DFT results

Crystal	Symmetry	Method	Total magnetic moment per atom [μ_B/atom]
Sc2Hf3MoN6	C2/m	DFT-r2SCAN	0.00